First-principles data

(001) RbBiO₂ surface (C2/c), 12.6 Å thick by SevenNet-0 (machine-learned potential) => surface energy 0.28 J/m2
AuCuFe2Bi2 (P-4m2), (001) surface, 22.7 Å film by DFT-PBE => surface energy 0.45 J/m2
(100) Fe₂CoNi surface (Imm2), 7.4 Å thick by DFT (LDA) (remark: doubtful: it includes the strain energy of another functional's geometry) => surface energy 2.88 J/m2
(111) L12 Fe₃Ni surface (Pm3̄m), 8.0 Å thick by vdW-DF (remark: doubtful: it includes the strain energy of another functional's geometry) => surface energy 1.95 J/m2
(110) face-centered cubic elemental lithium surface, 6.1 Å thick by DFT-PBEsol => surface energy 0.56 J/m2
W2Ni3Si (P63/mmc), (10-10) surface, 12.3 Å film by SevenNet-l3i5 (machine-learned potential) => surface energy 3.22 J/m2
(112̄0) LaAgO₂ surface (R3̄m), 7.6 Å thick by SevenNet-l3i5 (machine-learned potential) => surface energy 0.60 J/m2
Ga2NP (P3m1), (11-20) surface, 7.0 Å film by DFT-PBEsol => surface energy 0.42 J/m2